Relaxed structures from a DFT study of Cr at the coincidence interface of Ru(0001) with β-Si3N4(0001)

They can include metastable forms and reference structures, such as a clean host or a free molecule. Learned potentials proposed many of the starting structures, and made any amorphous part.

A periodic cell (CrN96Ru149Si72, net moment 1.2 μB), relaxed in r2SCAN with the first 67 atoms held:
318
Lattice="13.5215 0 0 -6.7608 11.71 0 0 0 24.551" pbc="T T T"
Ru 2.24 0.791 0.638
Ru 4.955 5.45 0.638
Ru -3.128 5.488 0.618
Ru -0.438 5.472 0.638
Ru 6.314 7.772 0.618
Ru -3.189 10.163 0.618
Ru 4.944 0.763 0.735
Ru -0.457 0.888 0.662
Ru -1.814 3.144 0.735
Ru 6.22 3.066 0.662
Ru 9.002 3.11 0.68
Ru 7.588 5.405 0.707
Ru -1.715 7.775 0.707
Ru 0.995 7.759 0.662
Ru 3.627 7.806 0.735
Ru -0.434 10.147 0.68
Ru -5.877 10.243 0.707
Ru 4.95 10.166 0.68
Ru 7.614 0.785 0.839
Ru 10.392 0.82 0.839
Ru 3.578 3.05 0.823
Ru 0.849 3.183 0.823
Ru 2.329 5.48 0.823
Ru -4.508 7.808 0.788
Ru 2.273 10.108 0.839
N 11.282 1.07 21.818
N 2.063 1.39 21.819
N 6.953 1.432 21.818
N 4.525 4.998 21.819
N 0.169 5.326 21.819
N 8.827 5.316 21.804
N -2.257 8.893 21.804
N 2.044 9.211 21.818
N 6.948 9.215 21.804
Si 9.543 3.704 21.879
Si -1.563 5.524 21.944
Si 5.563 6.399 21.944
Si 5.194 9.401 21.879
Si -1.219 10.318 21.879
Si -4.003 11.5 21.944
N 4.497 0.027 22.009
Si 5.221 1.648 21.953
Si -1.186 2.462 21.953
N -2.228 3.9 22.009
Si 2.723 7.603 21.953
N 4.488 7.787 22.009
N 9.013 0.001 23.216
Si 10.805 0.17 23.215
Si 7.971 1.469 23.215
N 8.974 2.833 23.203
N 2.252 3.904 23.213
Si 8.375 6.158 23.232
N -4.508 7.808 23.184
Si -2.761 8.08 23.232
Si 7.904 9.185 23.232
Si 1.502 10.075 23.215
N -0.181 10.261 23.203
N 4.724 10.329 23.203
Si 1.597 2.174 23.281
Si 4.079 4.202 23.281
Si 1.082 5.337 23.281
N -0.166 2.264 23.372
N 4.882 2.631 23.372
N -2.109 6.414 23.38
N 6.606 6.427 23.38
N 2.041 6.818 23.372
N -4.501 10.583 23.38
Ru 10.342 3.921 2.739
Ru 4.987 8.602 2.737
Ru -1.802 10.901 2.737
Ru 0.916 1.543 2.788
Ru 3.598 1.51 2.804
Ru 6.292 1.57 2.789
Ru 11.736 1.579 2.786
Ru -0.493 3.94 2.805
Ru 2.257 3.905 2.82
Ru 4.968 3.925 2.781
Ru 7.652 3.891 2.764
Ru -1.825 6.235 2.845
Ru 0.88 6.245 2.779
Ru 9.014 6.202 2.758
Ru 3.658 6.264 2.809
Ru 6.315 6.27 2.843
Ru -3.114 8.607 2.757
Ru -0.429 8.588 2.763
Ru 2.26 8.567 2.787
Ru 7.626 8.614 2.758
Ru -4.487 10.917 2.841
Ru 6.303 10.947 2.763
Ru 8.996 1.583 2.865
Ru 0.897 10.903 2.863
Ru 3.635 10.94 2.862
Ru -0.452 0.782 4.926
Ru 2.252 0.776 4.911
Ru 4.965 0.772 4.935
Ru 7.649 0.779 4.934
Ru 10.371 0.794 4.933
Ru 0.889 3.116 4.921
Ru 3.619 3.116 4.934
Ru 6.312 3.121 4.927
Ru 9.018 3.144 4.926
Ru 11.711 3.121 4.945
Ru -0.452 5.469 4.91
Ru 2.255 5.48 4.928
Ru 4.964 5.464 4.912
Ru 7.667 5.457 4.907
Ru 10.359 5.453 4.924
Ru -4.506 7.807 4.905
Ru -1.798 7.815 4.902
Ru 0.905 7.806 4.927
Ru 3.611 7.817 4.934
Ru 6.306 7.819 4.921
Ru -3.139 10.144 4.916
Ru -0.469 10.141 4.924
Ru 2.264 10.136 4.933
Ru 4.974 10.134 4.924
Ru 7.652 10.15 4.913
Ru 2.26 3.904 7.043
Ru 9.024 6.262 7.047
Ru -3.166 8.583 7.045
Ru 7.677 8.576 7.05
Ru 0.907 1.568 7.104
Ru 3.617 1.583 7.083
Ru 6.32 1.584 7.092
Ru 9.026 1.563 7.092
Ru 11.739 1.554 7.085
Ru -0.435 3.891 7.089
Ru 4.958 3.899 7.094
Ru 7.676 3.901 7.071
Ru 10.381 3.886 7.079
Ru 0.912 6.245 7.094
Ru 3.593 6.24 7.094
Ru 6.322 6.241 7.082
Ru -1.795 6.254 7.082
Ru -0.449 8.597 7.066
Ru 2.24 8.58 7.089
Ru 4.947 8.59 7.074
Ru -4.508 10.925 7.074
Ru -1.79 10.944 7.071
Ru 0.903 10.936 7.087
Ru 3.609 10.927 7.091
Ru 6.307 10.923 7.065
Ru -3.144 10.131 9.14
Ru -0.408 0.749 9.233
Ru 2.258 0.804 9.154
Ru 7.674 0.795 9.219
Ru 10.384 0.772 9.22
Ru 4.967 0.852 9.213
Ru -1.728 3.076 9.224
Ru 0.908 3.084 9.243
Ru 9.021 3.11 9.216
Ru 6.335 3.16 9.25
Ru 4.944 5.45 9.163
Ru -0.425 5.453 9.164
Ru 7.731 5.455 9.155
Ru 10.357 5.471 9.15
Ru -4.502 7.806 9.234
Ru 0.864 7.805 9.247
Ru 3.544 7.776 9.212
Ru 6.326 7.813 9.153
Ru -1.823 7.863 9.152
Ru 2.244 10.144 9.214
Ru 7.626 10.1 9.155
Ru -0.442 10.158 9.209
Ru 4.949 10.152 9.213
Ru 3.634 3.135 9.267
Ru 2.227 5.483 9.264
Ru -1.832 6.277 11.111
Ru 6.367 6.261 11.114
Ru -4.513 10.872 11.106
Ru 10.504 3.913 11.221
Ru 4.903 8.467 11.22
Ru -1.874 11.035 11.217
Ru 11.744 1.417 11.291
Ru 9.05 1.506 11.273
Ru 6.436 1.639 11.289
Ru 2.258 3.904 11.254
Ru 7.696 4.003 11.335
Ru 9.048 6.189 11.309
Ru -3.114 8.64 11.306
Ru -0.547 8.568 11.322
Ru 7.605 8.591 11.313
Ru 2.13 8.654 11.286
Ru 6.379 10.844 11.322
Ru 3.554 10.934 11.264
Ru 0.939 10.975 11.263
Ru 3.568 1.648 11.357
Ru -0.331 3.887 11.397
Ru 4.975 3.991 11.358
Ru 0.827 6.219 11.355
Ru 3.547 6.161 11.378
Cr 0.987 1.481 11.512
N 2.071 1.399 13.232
N 4.504 5.033 13.223
N 0.149 5.292 13.22
N 8.663 5.291 13.225
N -2.157 8.777 13.227
N 6.998 9.376 13.224
N 11.303 1.22 13.324
N 6.812 1.386 13.325
Si 5.105 1.561 13.329
Si -1.223 2.621 13.337
Si 9.371 3.726 13.31
Si -1.586 5.592 13.284
Si 5.626 6.388 13.283
Si 2.861 7.557 13.328
N 2.152 9.122 13.322
Si 5.288 9.541 13.311
Si -1.166 10.176 13.313
Si -4.064 11.464 13.278
N 11.131 3.984 13.363
N 4.63 7.886 13.358
N -2.267 11.579 13.355
N 2.249 3.909 14.528
N 9.009 0.005 14.553
Si 10.761 0.261 14.629
Si 7.913 1.393 14.629
Si 1.561 2.303 14.632
Si 3.985 4.122 14.621
Si 1.198 5.306 14.619
Si 8.275 6.211 14.639
N 9.009 7.813 14.576
Si -2.758 7.978 14.639
Si 7.99 9.251 14.638
Si 1.593 10.071 14.626
N -0.185 2.526 14.733
N 4.664 2.499 14.725
N 8.928 2.834 14.709
N -2.047 6.398 14.745
N 6.552 6.386 14.746
N 2.264 6.706 14.723
N -0.163 10.234 14.706
N 4.739 10.371 14.71
N -4.519 10.656 14.743
N 4.513 0.007 16.11
N 11.263 1.062 16.117
N 2.017 1.436 16.103
N 6.967 1.428 16.116
Si 5.217 1.628 16.142
Si -1.212 2.478 16.148
Si 9.493 3.716 16.118
N 11.258 3.899 16.114
N 4.506 4.945 16.099
N 0.223 5.346 16.097
N 8.778 5.334 16.09
Si -1.538 5.514 16.144
Si 5.533 6.386 16.145
Si 2.74 7.619 16.142
N 4.496 7.82 16.111
N -2.25 8.85 16.091
N 2.035 9.234 16.113
N 6.98 9.251 16.09
Si 5.221 9.441 16.118
Si -1.207 10.279 16.118
Si -4.008 11.536 16.143
N 9.01 0.004 17.53
Si 10.767 0.197 17.54
Si 7.964 1.429 17.539
Si 1.534 2.292 17.543
N 2.249 3.908 17.524
Si 4.006 4.096 17.539
Si 1.207 5.335 17.538
Si 8.293 6.195 17.528
N -4.511 7.811 17.518
Si -2.753 7.997 17.529
Si 7.97 9.24 17.528
Si 1.539 10.095 17.538
N -0.224 2.463 17.585
N 4.737 2.488 17.582
N 8.992 2.87 17.554
N -2.019 6.385 17.579
N 6.53 6.366 17.578
N 2.236 6.771 17.58
N -0.224 10.265 17.554
N 4.741 10.296 17.555
N -4.522 10.682 17.577
N 4.502 0.005 19.029
N 11.284 1.038 18.983
N 2.014 1.425 18.985
N 6.978 1.453 18.982
Si 5.218 1.623 19.026
Si -1.211 2.479 19.029
Si 9.51 3.717 18.989
N -2.254 3.907 19.03
N 4.518 4.942 18.984
N 8.773 5.328 18.966
N 0.22 5.352 18.983
Si -1.54 5.522 19.023
Si 5.546 6.381 19.023
Si 2.745 7.617 19.026
N 4.504 7.806 19.029
N -2.242 8.845 18.968
N 2.011 9.227 18.98
N 6.981 9.257 18.967
Si 5.218 9.424 18.989
Si -1.216 10.288 18.989
Si -4.014 11.525 19.022
N 9.012 0.002 20.44
Si 10.775 0.182 20.409
Si 7.975 1.438 20.408
Si 1.537 2.288 20.42
N 9.016 2.868 20.419
N 2.251 3.905 20.442
Si 4.01 4.096 20.418
Si 1.207 5.333 20.418
Si 8.296 6.196 20.397
N -4.509 7.809 20.417
Si -2.754 7.994 20.397
Si 7.974 9.236 20.396
Si 1.527 10.095 20.408
N -0.233 10.282 20.419
N 4.731 10.275 20.42
N -0.218 2.464 20.471
N 4.734 2.487 20.471
N -2.031 6.383 20.467
N 6.539 6.375 20.466
N 2.238 6.765 20.47
N -4.514 10.668 20.466

A periodic cell (CrN96Ru149Si72, net moment 1 μB), relaxed in r2SCAN with the first 67 atoms held:
318
Lattice="13.5215 0 0 -6.7608 11.71 0 0 0 24.551" pbc="T T T"
Ru 2.24 0.791 0.638
Ru 4.955 5.45 0.638
Ru -3.128 5.488 0.618
Ru -0.438 5.472 0.638
Ru 6.314 7.772 0.618
Ru -3.189 10.163 0.618
Ru 4.944 0.763 0.735
Ru -0.457 0.888 0.662
Ru -1.814 3.144 0.735
Ru 6.22 3.066 0.662
Ru 9.002 3.11 0.68
Ru 7.588 5.405 0.707
Ru -1.715 7.775 0.707
Ru 0.995 7.759 0.662
Ru 3.627 7.806 0.735
Ru -0.434 10.147 0.68
Ru -5.877 10.243 0.707
Ru 4.95 10.166 0.68
Ru 7.614 0.785 0.839
Ru 10.392 0.82 0.839
Ru 3.578 3.05 0.823
Ru 0.849 3.183 0.823
Ru 2.329 5.48 0.823
Ru -4.508 7.808 0.788
Ru 2.273 10.108 0.839
N 11.282 1.07 21.818
N 2.063 1.39 21.819
N 6.953 1.432 21.818
N 4.525 4.998 21.819
N 0.169 5.326 21.819
N 8.827 5.316 21.804
N -2.257 8.893 21.804
N 2.044 9.211 21.818
N 6.948 9.215 21.804
Si 9.543 3.704 21.879
Si -1.563 5.524 21.944
Si 5.563 6.399 21.944
Si 5.194 9.401 21.879
Si -1.219 10.318 21.879
Si -4.003 11.5 21.944
N 4.497 0.027 22.009
Si 5.221 1.648 21.953
Si -1.186 2.462 21.953
N -2.228 3.9 22.009
Si 2.723 7.603 21.953
N 4.488 7.787 22.009
N 9.013 0.001 23.216
Si 10.805 0.17 23.215
Si 7.971 1.469 23.215
N 8.974 2.833 23.203
N 2.252 3.904 23.213
Si 8.375 6.158 23.232
N -4.508 7.808 23.184
Si -2.761 8.08 23.232
Si 7.904 9.185 23.232
Si 1.502 10.075 23.215
N -0.181 10.261 23.203
N 4.724 10.329 23.203
Si 1.597 2.174 23.281
Si 4.079 4.202 23.281
Si 1.082 5.337 23.281
N -0.166 2.264 23.372
N 4.882 2.631 23.372
N -2.109 6.414 23.38
N 6.606 6.427 23.38
N 2.041 6.818 23.372
N -4.501 10.583 23.38
Ru 10.342 3.919 2.738
Ru 4.985 8.6 2.742
Ru -1.804 10.899 2.738
Ru 0.915 1.539 2.78
Ru 3.596 1.506 2.808
Ru 6.29 1.567 2.789
Ru 11.736 1.575 2.789
Ru -0.493 3.936 2.809
Ru 2.254 3.902 2.82
Ru 4.968 3.924 2.781
Ru 7.651 3.888 2.764
Ru -1.826 6.233 2.844
Ru 0.879 6.243 2.779
Ru 9.012 6.2 2.757
Ru 3.658 6.261 2.809
Ru 6.313 6.268 2.844
Ru -3.115 8.606 2.758
Ru -0.431 8.586 2.764
Ru 2.259 8.566 2.788
Ru 7.626 8.612 2.759
Ru -4.488 10.915 2.845
Ru 6.302 10.945 2.766
Ru 8.995 1.58 2.865
Ru 0.896 10.901 2.864
Ru 3.634 10.938 2.865
Ru 2.25 0.773 4.913
Ru 4.961 0.767 4.937
Ru 7.648 0.774 4.937
Ru 10.37 0.79 4.936
Ru 13.068 0.778 4.93
Ru 0.888 3.111 4.927
Ru 3.618 3.11 4.929
Ru 6.31 3.116 4.929
Ru 9.016 3.138 4.924
Ru 11.709 3.115 4.937
Ru 10.356 5.449 4.923
Ru -0.452 5.465 4.91
Ru 2.253 5.473 4.927
Ru 4.962 5.459 4.915
Ru 7.667 5.451 4.907
Ru -1.8 7.811 4.903
Ru 0.902 7.802 4.927
Ru 3.609 7.811 4.937
Ru 6.303 7.813 4.925
Ru 9.014 7.801 4.905
Ru -3.143 10.142 4.923
Ru -0.47 10.137 4.926
Ru 2.263 10.131 4.935
Ru 4.972 10.129 4.926
Ru 7.65 10.144 4.911
Ru 2.255 3.898 7.046
Ru 9.022 6.256 7.047
Ru -3.169 8.578 7.046
Ru 7.677 8.574 7.04
Ru 11.739 1.538 7.099
Ru 0.899 1.559 7.097
Ru 3.611 1.575 7.097
Ru 6.317 1.576 7.093
Ru 9.026 1.553 7.095
Ru -0.435 3.881 7.095
Ru 4.956 3.894 7.096
Ru 7.674 3.89 7.069
Ru 10.377 3.877 7.073
Ru -1.799 6.247 7.079
Ru 0.911 6.237 7.089
Ru 3.593 6.229 7.089
Ru 6.316 6.228 7.083
Ru -0.452 8.591 7.066
Ru 2.237 8.576 7.088
Ru 4.942 8.582 7.084
Ru -4.515 10.92 7.088
Ru -1.793 10.938 7.074
Ru 0.902 10.926 7.091
Ru 3.605 10.914 7.097
Ru 6.307 10.914 7.07
Ru 7.734 5.442 9.147
Ru 10.354 5.458 9.147
Ru -1.829 7.859 9.149
Ru 2.249 0.798 9.164
Ru 4.966 0.845 9.213
Ru 7.668 0.784 9.22
Ru 10.381 0.755 9.227
Ru -1.742 3.067 9.217
Ru 9.021 3.099 9.215
Ru 6.33 3.152 9.249
Ru -0.426 5.447 9.159
Ru 4.937 5.446 9.171
Ru 0.855 7.794 9.241
Ru 3.549 7.769 9.225
Ru 6.315 7.809 9.153
Ru 9.014 7.796 9.23
Ru -3.154 10.127 9.153
Ru -0.444 10.149 9.212
Ru 2.241 10.133 9.224
Ru 4.948 10.122 9.229
Ru 7.618 10.083 9.17
Ru 13.095 0.728 9.259
Ru 0.9 3.081 9.265
Ru 3.636 3.131 9.268
Ru 2.223 5.473 9.264
Ru -1.838 6.27 11.104
Ru 6.369 6.251 11.106
Ru -4.515 10.878 11.112
Ru 10.501 3.902 11.222
Cr 4.862 8.421 11.208
Ru -1.874 11.034 11.22
Ru 11.726 1.402 11.3
Ru 9.044 1.496 11.27
Ru 6.434 1.633 11.287
Ru 2.251 3.892 11.262
Ru 7.695 3.989 11.331
Ru 0.824 6.214 11.35
Ru 9.044 6.182 11.307
Ru -3.122 8.634 11.309
Ru -0.558 8.561 11.322
Ru 2.107 8.642 11.285
Ru 7.609 8.568 11.312
Ru 3.555 10.897 11.288
Ru 0.936 10.967 11.27
Ru 0.973 1.506 11.359
Ru 3.57 1.646 11.38
Ru -0.347 3.892 11.38
Ru 4.982 3.986 11.363
Ru 3.552 6.136 11.389
Ru 6.368 10.809 11.367
N 2.1 1.401 13.223
N 4.515 5.065 13.221
N 0.153 5.309 13.219
N 8.666 5.299 13.226
N -2.152 8.778 13.225
N 6.997 9.391 13.213
N 11.305 1.233 13.333
N 6.817 1.397 13.323
Si 5.108 1.564 13.329
Si -1.211 2.623 13.332
Si 9.379 3.739 13.312
Si -1.581 5.602 13.281
Si 5.635 6.433 13.266
Si 2.881 7.59 13.313
N 4.644 7.942 13.288
N 2.172 9.159 13.312
Si 5.285 9.598 13.305
Si -1.153 10.173 13.31
Si -4.049 11.462 13.282
N 11.142 3.99 13.357
N -2.254 11.576 13.358
N 2.259 3.924 14.512
N 9.012 0.021 14.558
Si 10.761 0.279 14.638
Si 7.916 1.407 14.628
Si 1.572 2.313 14.618
Si 3.995 4.139 14.613
Si 1.21 5.325 14.609
Si 8.274 6.223 14.636
N -4.511 7.824 14.571
Si -2.756 7.986 14.638
Si 7.989 9.262 14.632
Si 1.6 10.088 14.627
N -0.174 2.534 14.727
N 4.669 2.511 14.721
N 8.934 2.846 14.708
N -2.046 6.405 14.743
N 6.552 6.417 14.737
N 2.277 6.73 14.707
N -0.157 10.238 14.706
N 4.745 10.393 14.724
N -4.516 10.663 14.744
N 4.517 0.016 16.108
N 11.266 1.077 16.123
N 2.024 1.447 16.096
N 6.971 1.439 16.114
Si 5.221 1.639 16.14
Si -1.204 2.49 16.145
Si 9.498 3.727 16.117
N -2.256 3.91 16.11
N 4.513 4.956 16.095
N 8.777 5.343 16.087
N 0.233 5.361 16.089
Si -1.531 5.524 16.14
Si 5.536 6.401 16.139
Si 2.746 7.633 16.135
N 4.5 7.834 16.104
N -2.247 8.858 16.09
N 2.041 9.247 16.111
N 6.984 9.262 16.087
Si 5.226 9.452 16.119
Si -1.203 10.287 16.117
Si -4.004 11.545 16.142
N 9.014 0.012 17.531
Si 10.771 0.206 17.542
Si 7.967 1.437 17.538
Si 1.54 2.3 17.538
N 2.254 3.916 17.518
Si 4.011 4.105 17.535
Si 1.213 5.344 17.533
Si 8.294 6.203 17.527
N -4.508 7.818 17.516
Si -2.75 8.004 17.527
Si 7.974 9.248 17.525
Si 1.542 10.103 17.538
N -0.219 2.472 17.584
N 4.74 2.496 17.581
N 8.996 2.879 17.552
N -2.014 6.392 17.576
N 6.531 6.375 17.575
N 2.241 6.781 17.573
N -0.221 10.272 17.553
N 4.745 10.305 17.558
N -4.519 10.69 17.575
N 4.504 0.01 19.027
N 11.287 1.044 18.985
N 2.017 1.431 18.982
N 6.98 1.459 18.98
Si 5.22 1.628 19.025
Si -1.208 2.484 19.028
Si 9.512 3.723 18.989
N -2.251 3.913 19.028
N 4.52 4.947 18.982
N 8.775 5.334 18.965
N 0.224 5.358 18.978
Si -1.537 5.528 19.02
Si 5.548 6.386 19.021
Si 2.747 7.623 19.023
N 4.506 7.812 19.027
N -2.24 8.849 18.968
N 2.013 9.232 18.979
N 6.984 9.261 18.965
Si 5.221 9.429 18.989
Si -1.214 10.292 18.989
Si -4.012 11.53 19.021
N 9.013 0.004 20.439
Si 10.776 0.184 20.408
Si 7.975 1.441 20.407
Si 1.539 2.29 20.419
N 9.018 2.871 20.418
N 2.253 3.908 20.44
Si 4.011 4.098 20.416
Si 1.208 5.336 20.416
Si 8.296 6.199 20.397
N -4.508 7.811 20.417
Si -2.753 7.996 20.396
Si 7.975 9.238 20.396
Si 1.528 10.097 20.409
N -0.232 10.285 20.42
N 4.733 10.277 20.421
N -0.216 2.467 20.472
N 4.736 2.49 20.471
N -2.029 6.385 20.466
N 6.54 6.378 20.466
N 2.239 6.768 20.467
N -4.513 10.67 20.465

A periodic cell (CrN96Ru149Si72, net moment 1.2 μB), relaxed in r2SCAN with the first 67 atoms held:
318
Lattice="13.5215 0 0 -6.7608 11.71 0 0 0 24.551" pbc="T T T"
Ru 2.24 0.791 0.638
Ru 4.955 5.45 0.638
Ru -3.128 5.488 0.618
Ru -0.438 5.472 0.638
Ru 6.314 7.772 0.618
Ru -3.189 10.163 0.618
Ru 4.944 0.763 0.735
Ru -0.457 0.888 0.662
Ru -1.814 3.144 0.735
Ru 6.22 3.066 0.662
Ru 9.002 3.11 0.68
Ru 7.588 5.405 0.707
Ru -1.715 7.775 0.707
Ru 0.995 7.759 0.662
Ru 3.627 7.806 0.735
Ru -0.434 10.147 0.68
Ru -5.877 10.243 0.707
Ru 4.95 10.166 0.68
Ru 7.614 0.785 0.839
Ru 10.392 0.82 0.839
Ru 3.578 3.05 0.823
Ru 0.849 3.183 0.823
Ru 2.329 5.48 0.823
Ru -4.508 7.808 0.788
Ru 2.273 10.108 0.839
N 11.282 1.07 21.818
N 2.063 1.39 21.819
N 6.953 1.432 21.818
N 4.525 4.998 21.819
N 0.169 5.326 21.819
N 8.827 5.316 21.804
N -2.257 8.893 21.804
N 2.044 9.211 21.818
N 6.948 9.215 21.804
Si 9.543 3.704 21.879
Si -1.563 5.524 21.944
Si 5.563 6.399 21.944
Si 5.194 9.401 21.879
Si -1.219 10.318 21.879
Si -4.003 11.5 21.944
N 4.497 0.027 22.009
Si 5.221 1.648 21.953
Si -1.186 2.462 21.953
N -2.228 3.9 22.009
Si 2.723 7.603 21.953
N 4.488 7.787 22.009
N 9.013 0.001 23.216
Si 10.805 0.17 23.215
Si 7.971 1.469 23.215
N 8.974 2.833 23.203
N 2.252 3.904 23.213
Si 8.375 6.158 23.232
N -4.508 7.808 23.184
Si -2.761 8.08 23.232
Si 7.904 9.185 23.232
Si 1.502 10.075 23.215
N -0.181 10.261 23.203
N 4.724 10.329 23.203
Si 1.597 2.174 23.281
Si 4.079 4.202 23.281
Si 1.082 5.337 23.281
N -0.166 2.264 23.372
N 4.882 2.631 23.372
N -2.109 6.414 23.38
N 6.606 6.427 23.38
N 2.041 6.818 23.372
N -4.501 10.583 23.38
Ru 10.341 3.925 2.737
Ru 4.985 8.606 2.737
Ru -1.804 10.904 2.737
Ru 0.916 1.545 2.778
Ru 3.597 1.512 2.807
Ru 6.29 1.572 2.788
Ru 11.735 1.58 2.788
Ru -0.492 3.944 2.812
Ru 2.255 3.908 2.821
Ru 4.968 3.929 2.78
Ru 7.651 3.894 2.764
Ru -1.826 6.239 2.842
Ru 0.878 6.248 2.779
Ru 9.012 6.205 2.757
Ru 3.657 6.268 2.81
Ru 6.313 6.274 2.843
Ru -3.116 8.613 2.757
Ru -0.431 8.591 2.764
Ru 2.259 8.57 2.787
Ru 7.626 8.617 2.758
Ru -4.487 10.921 2.844
Ru 6.301 10.951 2.764
Ru 8.994 1.586 2.863
Ru 0.895 10.905 2.864
Ru 3.634 10.943 2.863
Ru -0.453 0.79 4.932
Ru 2.25 0.784 4.91
Ru 4.96 0.78 4.936
Ru 7.646 0.786 4.933
Ru 10.368 0.8 4.931
Ru 0.887 3.125 4.924
Ru 3.617 3.122 4.93
Ru 6.309 3.127 4.927
Ru 9.013 3.15 4.924
Ru 11.707 3.131 4.934
Ru -0.455 5.477 4.912
Ru 2.252 5.485 4.931
Ru 4.962 5.47 4.913
Ru 7.665 5.464 4.906
Ru 10.356 5.461 4.923
Ru -4.508 7.814 4.906
Ru -1.801 7.824 4.902
Ru 0.902 7.815 4.927
Ru 3.609 7.823 4.935
Ru 6.303 7.825 4.922
Ru -0.472 10.147 4.925
Ru 2.261 10.144 4.934
Ru 4.973 10.142 4.925
Ru -3.144 10.154 4.922
Ru 7.651 10.156 4.908
Ru 2.253 3.918 7.046
Ru 9.02 6.272 7.048
Ru -3.171 8.597 7.048
Ru 7.675 8.587 7.048
Ru 0.899 1.576 7.084
Ru 3.61 1.593 7.099
Ru 6.314 1.595 7.093
Ru 9.021 1.576 7.089
Ru 11.739 1.553 7.08
Ru -0.433 3.906 7.1
Ru 4.955 3.911 7.091
Ru 7.67 3.913 7.07
Ru 10.374 3.903 7.071
Ru -1.802 6.27 7.079
Ru 0.911 6.257 7.085
Ru 3.588 6.25 7.098
Ru 6.318 6.253 7.083
Ru -0.452 8.609 7.068
Ru 2.236 8.594 7.09
Ru 4.942 8.6 7.076
Ru -4.514 10.942 7.084
Ru 0.899 10.947 7.088
Ru 3.604 10.937 7.089
Ru 6.304 10.936 7.069
Ru -1.795 10.956 7.073
Ru 2.245 0.828 9.165
Ru 7.667 0.811 9.216
Ru 10.376 0.785 9.213
Ru 4.96 0.867 9.215
Ru -1.744 3.096 9.182
Ru 9.018 3.124 9.211
Ru 6.329 3.174 9.247
Ru -3.167 5.486 9.151
Ru -0.433 5.471 9.17
Ru 4.941 5.463 9.164
Ru 7.727 5.468 9.158
Ru -4.509 7.822 9.234
Ru 0.863 7.823 9.249
Ru 3.541 7.791 9.214
Ru 6.32 7.829 9.151
Ru -1.827 7.884 9.151
Ru 7.621 10.111 9.154
Ru -3.156 10.151 9.154
Ru -0.443 10.172 9.211
Ru 2.243 10.162 9.22
Ru 4.947 10.166 9.211
Ru -0.426 0.77 9.259
Ru 0.888 3.11 9.255
Ru 3.634 3.152 9.269
Ru 2.22 5.493 9.267
Ru -1.847 6.301 11.118
Ru 6.365 6.279 11.112
Ru -4.524 10.907 11.11
Ru 10.533 3.928 11.2
Ru 4.901 8.485 11.224
Ru -1.872 11.05 11.22
Ru 11.736 1.444 11.293
Ru 9.046 1.531 11.27
Ru 6.432 1.655 11.288
Ru 2.248 3.914 11.259
Ru 7.695 4.017 11.335
Ru 0.826 6.233 11.344
Ru 9.046 6.201 11.31
Ru -0.548 8.588 11.327
Ru 7.598 8.605 11.311
Ru -3.122 8.656 11.31
Ru 2.135 8.679 11.29
Ru 6.383 10.869 11.324
Ru 0.934 11.001 11.265
Ru 3.553 10.961 11.264
Ru 0.954 1.526 11.39
Ru 3.556 1.669 11.392
Cr -0.317 4.004 11.413
Ru 4.98 4.003 11.354
Ru 3.542 6.172 11.38
N 2.111 1.379 13.229
N 4.509 5.021 13.223
N 0.159 5.243 13.205
N 8.694 5.258 13.222
N -2.153 8.759 13.223
N 7.009 9.358 13.234
N 11.274 1.174 13.329
N 6.821 1.372 13.32
Si 5.109 1.539 13.329
Si 9.411 3.691 13.292
N 11.193 3.94 13.327
Si -1.571 5.572 13.278
Si 5.632 6.373 13.282
Si 2.864 7.542 13.329
N 2.151 9.102 13.327
Si 5.302 9.522 13.318
Si -1.152 10.153 13.31
Si -4.042 11.437 13.287
Si -1.211 2.526 13.351
N 4.635 7.871 13.359
N -2.249 11.554 13.359
N 2.256 3.889 14.523
Si 10.751 0.229 14.641
Si 7.921 1.38 14.626
Si 1.578 2.279 14.625
Si 3.992 4.104 14.618
Si 1.201 5.285 14.609
Si 8.287 6.183 14.632
N 9.018 7.788 14.575
Si -2.749 7.955 14.635
Si 8 9.228 14.644
Si 1.593 10.049 14.631
N 2.244 11.691 14.564
N -0.171 2.478 14.735
N 4.672 2.482 14.724
N 8.95 2.815 14.7
N -2.039 6.373 14.739
N 6.563 6.364 14.741
N 2.266 6.687 14.722
N -0.16 10.211 14.709
N 4.742 10.347 14.715
N -4.507 10.634 14.749
N 11.265 1.041 16.119
N 2.03 1.419 16.104
N 6.975 1.42 16.113
Si 5.224 1.614 16.143
Si 9.502 3.698 16.114
N 11.268 3.878 16.107
N 4.513 4.928 16.096
N 0.229 5.325 16.092
N 8.786 5.315 16.09
Si -1.531 5.494 16.142
Si 5.542 6.367 16.141
Si 2.744 7.6 16.141
N 4.502 7.8 16.11
N -2.244 8.831 16.088
N 2.04 9.215 16.117
N 6.986 9.233 16.094
Si 5.226 9.42 16.122
Si -1.202 10.262 16.117
Si -3.999 11.519 16.148
N -2.24 11.701 16.113
Si -1.206 2.455 16.15
Si 10.771 0.182 17.544
Si 7.969 1.417 17.539
Si 1.541 2.278 17.541
N 2.254 3.894 17.521
Si 4.011 4.084 17.538
Si 1.212 5.32 17.536
Si 8.299 6.181 17.526
N 9.016 7.797 17.518
Si -2.748 7.983 17.527
Si 7.976 9.226 17.532
Si 1.542 10.081 17.539
N 2.253 11.7 17.534
N -0.218 2.448 17.585
N 4.742 2.476 17.581
N 8.999 2.857 17.553
N -2.014 6.37 17.574
N 6.535 6.352 17.576
N 2.24 6.757 17.582
N -0.22 10.253 17.553
N 4.745 10.281 17.556
N -4.516 10.668 17.581
N 11.287 1.029 18.983
N 2.018 1.417 18.986
N 6.982 1.446 18.981
Si 5.221 1.615 19.027
Si -1.208 2.47 19.028
Si 9.513 3.709 18.988
N -2.25 3.898 19.028
N 4.521 4.934 18.981
N 0.223 5.343 18.981
N 8.777 5.32 18.967
Si -1.537 5.514 19.022
Si 5.549 6.372 19.02
Si 2.747 7.608 19.026
N 4.507 7.797 19.029
N -2.238 8.835 18.965
N 2.013 9.217 18.983
N 6.985 9.247 18.969
Si 5.221 9.414 18.992
Si -1.213 10.279 18.988
Si -4.011 11.517 19.024
N -2.255 11.707 19.029
Si 10.776 0.178 20.41
Si 7.976 1.434 20.409
Si 1.539 2.284 20.418
N 9.018 2.864 20.42
N 2.253 3.902 20.441
Si 4.011 4.093 20.418
Si 1.209 5.329 20.418
Si 8.297 6.192 20.395
N -4.507 7.804 20.417
Si -2.752 7.99 20.397
Si 7.976 9.231 20.399
Si 1.527 10.09 20.407
N -0.231 10.278 20.419
N 4.733 10.271 20.419
N 2.253 11.707 20.44
N -0.216 2.46 20.471
N 4.736 2.484 20.47
N -2.029 6.379 20.465
N 6.54 6.371 20.465
N 2.24 6.76 20.471
N -4.512 10.663 20.468
